DFT results

Compound  Symmetry  Method  Result
Ca2 Ge2 In1  P4/mbm  r2SCAN  (ρλ)_max (worst transport axis) 24.5 ×10⁻¹⁶ Ω m²
Ni3RuGa4  P4/mmm  r2SCAN  (ρλ)_max (worst transport axis) 29.9 ×10⁻¹⁶ Ω m²
Ag1 Fe2 Pd3  P4/mmm  r2SCAN  (ρλ)_max (worst transport axis) 12.6 ×10⁻¹⁶ Ω m²; spin polarization P of the electric current 45 %
Ir3 Ni1  P6̄m2  r2SCAN  (ρλ)_max (worst transport axis) 13.1 ×10⁻¹⁶ Ω m²